Simulation summary

monoclinic C12H15NO5S in P21; r²SCAN+rVV10; effective mass of electrons 6.90 mₑ
triclinic CuC10N2H6Br6 in P-1; r²SCAN+rVV10; effective mass of electrons 23.00 mₑ
monoclinic Cs2La2PaS6 (cesium lanthanum protactinium sulfide) in C2/m; r²SCAN+rVV10; effective mass of electrons 2.20 mₑ
monoclinic Na2Li2CoTeO6 in C2; r²SCAN+U; effective mass of electrons 0.57 mₑ
orthorhombic Rb2Li3GaO4 (rubidium lithium gallium oxide) in Ibam; r2SCAN; effective mass of electrons 0.44 mₑ
tetragonal RbBiCu2F8 (rubidium bismuth copper fluoride) in I422; r2SCAN; effective mass of electrons 9.80 mₑ
rhombohedral Cs2RaP2O6 in R-3m; r2SCAN; effective mass of electrons 0.60 mₑ
orthorhombic CeYPdSe3 (cerium yttrium palladium selenide) in Cmcm; r2SCAN; effective mass of electrons 2.20 mₑ